First-principles data

r2SCAN+D3(BJ) run on Sr2Ru4Si2AsP (Amm2), -3% uniaxial strain along [010] (remark: doubtful) finished: E(ε) − E(0) = 13.46 meV per atom
PET-MAD-S 1.6 (machine-learned potential) run on BN (F-43m), -1% uniaxial strain along [001] finished: E(ε) − E(0) = 1.170 meV per atom, σ (uniaxial, tension positive) = -6.439 GPa
SOGGA11 run on FeSi-type ruthenium monosilicide (P2_13, No. 198), +1% [110] uniaxial strain finished: E(ε) − E(0) = 0.956 meV per atom, σ (uniaxial, tension positive) = 2.369 GPa
DFT (PBEsol) run on Ca3Cd2Cu2As4 (P-3m1), -2.25% biaxial strain in the (11-20) plane, other dimensions held finished: E(ε) − E(0) = 10.31 meV per atom, mean biaxial stress (tension positive) = -3.683 GPa